Computed values

chalcopyrite BeSiAs2, holes | r²SCAN + SOC | Seebeck coefficient at 900 K and a carrier concentration of 1e+18 cm⁻³ 634 uV/K | Seebeck coefficient at 900 K and a carrier concentration of 1e+19 cm⁻³ 441 uV/K | Seebeck coefficient at 900 K and a carrier concentration of 1e+20 cm⁻³ 253 uV/K | Seebeck coefficient at 900 K and a carrier concentration of 1e+21 cm⁻³ 106 uV/K
X1-Y2SiO5, holes | HSE06 + SOC | Seebeck coefficient at 900 K and a carrier concentration of 1e+18 cm⁻³ 784 uV/K | Seebeck coefficient at 900 K and a carrier concentration of 1e+19 cm⁻³ 585 uV/K | Seebeck coefficient at 900 K and a carrier concentration of 1e+20 cm⁻³ 387 uV/K | Seebeck coefficient at 900 K and a carrier concentration of 1e+21 cm⁻³ 187 uV/K
GaLuO3 (space group P63/mmc, #194), electrons | r²SCAN + SOC | Seebeck coefficient at 900 K and a carrier concentration of 1e+18 cm⁻³ -501 uV/K | Seebeck coefficient at 900 K and a carrier concentration of 1e+19 cm⁻³ -306 uV/K | Seebeck coefficient at 900 K and a carrier concentration of 1e+20 cm⁻³ -134 uV/K
BaP2 (space group P21/c), holes | HSE06 + SOC | Seebeck coefficient at 900 K and a carrier concentration of 1e+18 cm⁻³ 695 uV/K | Seebeck coefficient at 900 K and a carrier concentration of 1e+19 cm⁻³ 552 uV/K | Seebeck coefficient at 900 K and a carrier concentration of 1e+20 cm⁻³ 356 uV/K | Seebeck coefficient at 900 K and a carrier concentration of 1e+21 cm⁻³ 170 uV/K
As2SO6 (space group P21212, #18), holes | r²SCAN + SOC | Seebeck coefficient at 900 K and a carrier concentration of 1e+18 cm⁻³ 725 uV/K | Seebeck coefficient at 900 K and a carrier concentration of 1e+19 cm⁻³ 527 uV/K | Seebeck coefficient at 900 K and a carrier concentration of 1e+20 cm⁻³ 330 uV/K | Seebeck coefficient at 900 K and a carrier concentration of 1e+21 cm⁻³ 150 uV/K
CaB2F8 (space group C2/m, #12), holes | HSE06 + SOC (remark: The holes are so heavy that they may hop rather than move in bands, which the calculation assumes) | Seebeck coefficient at 900 K and a carrier concentration of 1e+18 cm⁻³ 911 uV/K | Seebeck coefficient at 900 K and a carrier concentration of 1e+19 cm⁻³ 713 uV/K | Seebeck coefficient at 900 K and a carrier concentration of 1e+20 cm⁻³ 514 uV/K | Seebeck coefficient at 900 K and a carrier concentration of 1e+21 cm⁻³ 316 uV/K
Ba3Bi2MgO9 (space group P-3m1), electrons | r²SCAN + SOC (remark: The undoped crystal's own electrons and holes change the coefficient by 10 μV/K or more up to 10¹⁹ per cm³ at 300 K, up to 10¹⁹ at 600 K and up to 10²⁰ at 900 K, and the second set's often at heavier doping and lower temperature too. Those values hang on the overlap, and on giving electrons and holes the same relaxation time. r2SCAN can close a real gap. HSE06 gives these bands a gap of 0.74 eV) | Seebeck coefficient at 900 K and a carrier concentration of 1e+18 cm⁻³ -50 uV/K | Seebeck coefficient at 900 K and a carrier concentration of 1e+19 cm⁻³ -52 uV/K | Seebeck coefficient at 900 K and a carrier concentration of 1e+20 cm⁻³ -63 uV/K
Zr2Al4C5 (space group R-3m), holes | r²SCAN + SOC (remark: The undoped crystal's own electrons and holes change the coefficient by 10 μV/K or more up to 10²¹ per cm³ at 300 K, up to 10²¹ at 600 K and up to 10²¹ at 900 K, and the second set's often at heavier doping and lower temperature too. Those values, of which some even have their sign reversed, hang on the overlap, and on giving electrons and holes the same relaxation time. r2SCAN can close a real gap. HSE06 gives these bands no gap) | Seebeck coefficient at 900 K and a carrier concentration of 1e+18 cm⁻³ -7 uV/K | Seebeck coefficient at 900 K and a carrier concentration of 1e+19 cm⁻³ -6 uV/K | Seebeck coefficient at 900 K and a carrier concentration of 1e+20 cm⁻³ -6 uV/K | Seebeck coefficient at 900 K and a carrier concentration of 1e+21 cm⁻³ -2 uV/K
W3La2O12 (space group C2/c, #15), electrons | r²SCAN + SOC | Seebeck coefficient at 900 K and a carrier concentration of 1e+18 cm⁻³ -724 uV/K | Seebeck coefficient at 900 K and a carrier concentration of 1e+19 cm⁻³ -526 uV/K | Seebeck coefficient at 900 K and a carrier concentration of 1e+20 cm⁻³ -328 uV/K | Seebeck coefficient at 900 K and a carrier concentration of 1e+21 cm⁻³ -137 uV/K
Sr2AgCuO4 (space group P4/mmm), holes | r²SCAN + SOC (remark: The undoped crystal's own electrons and holes change the coefficient by 10 μV/K or more up to 10²¹ per cm³ at 300 K, up to 10²¹ at 600 K and up to 10²¹ at 900 K, and the second set's often at heavier doping and lower temperature too. Those values hang on the overlap, and on giving electrons and holes the same relaxation time. r2SCAN can close a real gap. HSE06 gives these bands no gap) | Seebeck coefficient at 900 K and a carrier concentration of 1e+18 cm⁻³ 18 uV/K | Seebeck coefficient at 900 K and a carrier concentration of 1e+19 cm⁻³ 18 uV/K | Seebeck coefficient at 900 K and a carrier concentration of 1e+20 cm⁻³ 17 uV/K | Seebeck coefficient at 900 K and a carrier concentration of 1e+21 cm⁻³ 15 uV/K
C6H5O3PSn (space group Cc, #9), holes | HSE06 + SOC (remark: The holes are so heavy that they may hop rather than move in bands, which the calculation assumes) | Seebeck coefficient at 900 K and a carrier concentration of 1e+18 cm⁻³ 805 uV/K | Seebeck coefficient at 900 K and a carrier concentration of 1e+19 cm⁻³ 607 uV/K | Seebeck coefficient at 900 K and a carrier concentration of 1e+20 cm⁻³ 408 uV/K | Seebeck coefficient at 900 K and a carrier concentration of 1e+21 cm⁻³ 208 uV/K
YSe2 (space group P21/c, #14), electrons | r²SCAN + SOC (remark: The undoped crystal's own electrons and holes change the coefficient by 10 μV/K or more up to 10¹⁸ per cm³ at 300 K, up to 10¹⁹ at 600 K and up to 10²⁰ at 900 K, and the second set's often at heavier doping and lower temperature too. Those values, of which some even have their sign reversed, hang on the gap, and on giving electrons and holes the same relaxation time. r2SCAN usually makes a gap too narrow. HSE06 gives these bands a gap of 0.54 eV) | Seebeck coefficient at 900 K and a carrier concentration of 1e+18 cm⁻³ 183 uV/K | Seebeck coefficient at 900 K and a carrier concentration of 1e+19 cm⁻³ 105 uV/K | Seebeck coefficient at 900 K and a carrier concentration of 1e+20 cm⁻³ -130 uV/K | Seebeck coefficient at 900 K and a carrier concentration of 1e+21 cm⁻³ -99 uV/K
RhCuS2 (space group R-3m, #166), electrons | r²SCAN + SOC (remark: The undoped crystal's own electrons and holes change the coefficient by 10 μV/K or more up to 10¹⁹ per cm³ at 900 K, and the second set's often at heavier doping and lower temperature too. Those values hang on the gap, and on giving electrons and holes the same relaxation time. r2SCAN usually makes a gap too narrow. HSE06 gives these bands a gap of 1.65 eV) | Seebeck coefficient at 900 K and a carrier concentration of 1e+18 cm⁻³ -402 uV/K | Seebeck coefficient at 900 K and a carrier concentration of 1e+19 cm⁻³ -464 uV/K | Seebeck coefficient at 900 K and a carrier concentration of 1e+20 cm⁻³ -286 uV/K | Seebeck coefficient at 900 K and a carrier concentration of 1e+21 cm⁻³ -129 uV/K
IrSbAs (space group P21/c, #14), holes | r²SCAN + SOC (remark: The undoped crystal's own electrons and holes change the coefficient by 10 μV/K or more up to 10¹⁸ per cm³ at 900 K, and the second set's often at heavier doping and lower temperature too. Those values hang on the gap, and on giving electrons and holes the same relaxation time. r2SCAN usually makes a gap too narrow. HSE06 gives these bands a gap of 1.22 eV) | Seebeck coefficient at 900 K and a carrier concentration of 1e+18 cm⁻³ 427 uV/K | Seebeck coefficient at 900 K and a carrier concentration of 1e+19 cm⁻³ 510 uV/K | Seebeck coefficient at 900 K and a carrier concentration of 1e+20 cm⁻³ 323 uV/K | Seebeck coefficient at 900 K and a carrier concentration of 1e+21 cm⁻³ 147 uV/K
MgSrH4 (space group Cmc21, #36), holes | HSE06 + SOC | Seebeck coefficient at 900 K and a carrier concentration of 1e+18 cm⁻³ 658 uV/K | Seebeck coefficient at 900 K and a carrier concentration of 1e+19 cm⁻³ 460 uV/K | Seebeck coefficient at 900 K and a carrier concentration of 1e+20 cm⁻³ 273 uV/K | Seebeck coefficient at 900 K and a carrier concentration of 1e+21 cm⁻³ 122 uV/K
Bi2S3 (space group C2/m), holes | HSE06 + SOC | Seebeck coefficient at 900 K and a carrier concentration of 1e+18 cm⁻³ -71 uV/K | Seebeck coefficient at 900 K and a carrier concentration of 1e+19 cm⁻³ 392 uV/K | Seebeck coefficient at 900 K and a carrier concentration of 1e+20 cm⁻³ 264 uV/K | Seebeck coefficient at 900 K and a carrier concentration of 1e+21 cm⁻³ 108 uV/K
CaSnAs2O8 (space group C2/m, #12), electrons | r²SCAN + SOC | Seebeck coefficient at 900 K and a carrier concentration of 1e+18 cm⁻³ -541 uV/K | Seebeck coefficient at 900 K and a carrier concentration of 1e+19 cm⁻³ -345 uV/K | Seebeck coefficient at 900 K and a carrier concentration of 1e+20 cm⁻³ -163 uV/K
C14H16N2O8Zn (space group P-1, #2), holes | HSE06 + SOC | Seebeck coefficient at 900 K and a carrier concentration of 1e+18 cm⁻³ 760 uV/K | Seebeck coefficient at 900 K and a carrier concentration of 1e+19 cm⁻³ 562 uV/K | Seebeck coefficient at 900 K and a carrier concentration of 1e+20 cm⁻³ 363 uV/K | Seebeck coefficient at 900 K and a carrier concentration of 1e+21 cm⁻³ 159 uV/K
Bi3SbS6 (space group P21/m), holes | HSE06 + SOC | Seebeck coefficient at 900 K and a carrier concentration of 1e+18 cm⁻³ 636 uV/K | Seebeck coefficient at 900 K and a carrier concentration of 1e+19 cm⁻³ 546 uV/K | Seebeck coefficient at 900 K and a carrier concentration of 1e+20 cm⁻³ 350 uV/K | Seebeck coefficient at 900 K and a carrier concentration of 1e+21 cm⁻³ 161 uV/K
Mg7Ba6H26 (space group Immm, #71), holes | HSE06 + SOC | Seebeck coefficient at 900 K and a carrier concentration of 1e+18 cm⁻³ 697 uV/K | Seebeck coefficient at 900 K and a carrier concentration of 1e+19 cm⁻³ 498 uV/K | Seebeck coefficient at 900 K and a carrier concentration of 1e+20 cm⁻³ 299 uV/K | Seebeck coefficient at 900 K and a carrier concentration of 1e+21 cm⁻³ 93 uV/K
PdK4P2S8 (space group P-1, #2), electrons | r²SCAN + SOC | Seebeck coefficient at 900 K and a carrier concentration of 1e+18 cm⁻³ -714 uV/K | Seebeck coefficient at 900 K and a carrier concentration of 1e+19 cm⁻³ -516 uV/K | Seebeck coefficient at 900 K and a carrier concentration of 1e+20 cm⁻³ -316 uV/K | Seebeck coefficient at 900 K and a carrier concentration of 1e+21 cm⁻³ -107 uV/K
Cs2YbCl4 (space group I4/mmm), holes | r²SCAN + SOC (remark: The undoped crystal's own electrons and holes change the coefficient by 10 μV/K or more up to 10¹⁹ per cm³ at 300 K, up to 10²¹ at 600 K and up to 10²¹ at 900 K, and the second set's often at heavier doping and lower temperature too. Those values, of which some even have their sign reversed, hang on the gap, and on giving electrons and holes the same relaxation time. r2SCAN usually makes a gap too narrow. HSE06 gives these bands a gap of 2.19 eV; The holes are so heavy that they may hop rather than move in bands, which the calculation assumes) | Seebeck coefficient at 900 K and a carrier concentration of 1e+18 cm⁻³ -194 uV/K | Seebeck coefficient at 900 K and a carrier concentration of 1e+19 cm⁻³ -197 uV/K | Seebeck coefficient at 900 K and a carrier concentration of 1e+20 cm⁻³ -223 uV/K | Seebeck coefficient at 900 K and a carrier concentration of 1e+21 cm⁻³ -188 uV/K
Pb2O3 (space group Cmcm), holes | r²SCAN + SOC (remark: The undoped crystal's own electrons and holes change the coefficient by 10 μV/K or more up to 10¹⁸ per cm³ at 900 K, and the second set's often at heavier doping and lower temperature too. Those values hang on the gap, and on giving electrons and holes the same relaxation time. r2SCAN usually makes a gap too narrow. HSE06 gives these bands a gap of 1.86 eV) | Seebeck coefficient at 900 K and a carrier concentration of 1e+18 cm⁻³ 779 uV/K | Seebeck coefficient at 900 K and a carrier concentration of 1e+19 cm⁻³ 631 uV/K | Seebeck coefficient at 900 K and a carrier concentration of 1e+20 cm⁻³ 434 uV/K | Seebeck coefficient at 900 K and a carrier concentration of 1e+21 cm⁻³ 240 uV/K
Li3VO4·8H2O (space group P1, #1), electrons | r²SCAN + SOC (remark: The electrons are so heavy that they may hop rather than move in bands, which the calculation assumes) | Seebeck coefficient at 900 K and a carrier concentration of 1e+18 cm⁻³ -829 uV/K | Seebeck coefficient at 900 K and a carrier concentration of 1e+19 cm⁻³ -630 uV/K | Seebeck coefficient at 900 K and a carrier concentration of 1e+20 cm⁻³ -432 uV/K | Seebeck coefficient at 900 K and a carrier concentration of 1e+21 cm⁻³ -228 uV/K
HfNbP3O12 (space group R3c, #161), electrons | r²SCAN + SOC | Seebeck coefficient at 900 K and a carrier concentration of 1e+18 cm⁻³ -782 uV/K | Seebeck coefficient at 900 K and a carrier concentration of 1e+19 cm⁻³ -583 uV/K | Seebeck coefficient at 900 K and a carrier concentration of 1e+20 cm⁻³ -384 uV/K | Seebeck coefficient at 900 K and a carrier concentration of 1e+21 cm⁻³ -182 uV/K
monoclinic RbH2PO4 (space group P21/m, #11), electrons | HSE06 + SOC | Seebeck coefficient at 900 K and a carrier concentration of 1e+18 cm⁻³ -545 uV/K | Seebeck coefficient at 900 K and a carrier concentration of 1e+19 cm⁻³ -348 uV/K | Seebeck coefficient at 900 K and a carrier concentration of 1e+20 cm⁻³ -164 uV/K
GaMgAgSe3 (space group Cm, #8), electrons | r²SCAN + SOC (remark: The undoped crystal's own electrons and holes change the coefficient by 10 μV/K or more up to 10¹⁸ per cm³ at 900 K, and the second set's often at heavier doping and lower temperature too. Those values hang on the gap, and on giving electrons and holes the same relaxation time. r2SCAN usually makes a gap too narrow. HSE06 gives these bands a gap of 1.30 eV) | Seebeck coefficient at 900 K and a carrier concentration of 1e+18 cm⁻³ -372 uV/K | Seebeck coefficient at 900 K and a carrier concentration of 1e+19 cm⁻³ -229 uV/K | Seebeck coefficient at 900 K and a carrier concentration of 1e+20 cm⁻³ -109 uV/K
Cd3HgSe4 (space group P-43m, #215), holes | HSE06 + SOC | Seebeck coefficient at 900 K and a carrier concentration of 1e+18 cm⁻³ 627 uV/K | Seebeck coefficient at 900 K and a carrier concentration of 1e+19 cm⁻³ 464 uV/K | Seebeck coefficient at 900 K and a carrier concentration of 1e+20 cm⁻³ 273 uV/K | Seebeck coefficient at 900 K and a carrier concentration of 1e+21 cm⁻³ 126 uV/K
double perovskite ScCa2SbO6, holes | r²SCAN + SOC | Seebeck coefficient at 900 K and a carrier concentration of 1e+18 cm⁻³ 898 uV/K | Seebeck coefficient at 900 K and a carrier concentration of 1e+19 cm⁻³ 700 uV/K | Seebeck coefficient at 900 K and a carrier concentration of 1e+20 cm⁻³ 501 uV/K | Seebeck coefficient at 900 K and a carrier concentration of 1e+21 cm⁻³ 304 uV/K
Y2Si3O3N4 melilite, electrons | HSE06 + SOC | Seebeck coefficient at 900 K and a carrier concentration of 1e+18 cm⁻³ -585 uV/K | Seebeck coefficient at 900 K and a carrier concentration of 1e+19 cm⁻³ -387 uV/K | Seebeck coefficient at 900 K and a carrier concentration of 1e+20 cm⁻³ -200 uV/K | Seebeck coefficient at 900 K and a carrier concentration of 1e+21 cm⁻³ -68 uV/K
Al2Se5 (space group C2/m, #12), holes | r²SCAN + SOC | Seebeck coefficient at 900 K and a carrier concentration of 1e+18 cm⁻³ 694 uV/K | Seebeck coefficient at 900 K and a carrier concentration of 1e+19 cm⁻³ 497 uV/K | Seebeck coefficient at 900 K and a carrier concentration of 1e+20 cm⁻³ 305 uV/K | Seebeck coefficient at 900 K and a carrier concentration of 1e+21 cm⁻³ 141 uV/K
CuAu-ordered AlGaN2, electrons | HSE06 + SOC | Seebeck coefficient at 900 K and a carrier concentration of 1e+18 cm⁻³ -492 uV/K | Seebeck coefficient at 900 K and a carrier concentration of 1e+19 cm⁻³ -300 uV/K | Seebeck coefficient at 900 K and a carrier concentration of 1e+20 cm⁻³ -149 uV/K